Simulation summary

VMn3Al2 (P-3m1) / r2SCAN / magnetic moment 1.33 μB per atom
Cu2HgBeO5 (P2_1/c) / r2SCAN+rVV10 / magnetic moment 0.00 μB per atom
YScS3 (Pnma) / r2SCAN / magnetic moment 0.00 μB per atom
Rb4AuInSn3 (Cc) / r2SCAN / magnetic moment 0.00 μB per atom
ScAl3O6 (Ia-3) / r2SCAN / magnetic moment 0.00 μB per atom
antifluorite rubidium oxide / r2SCAN / magnetic moment 0.00 μB per atom
Sr8Co3MnGa4As4O12 (P-42m) / PBEsol / magnetic moment 0.00 μB per atom
LuAl3O6 (C2/c) / r2SCAN+rVV10 / magnetic moment 0.00 μB per atom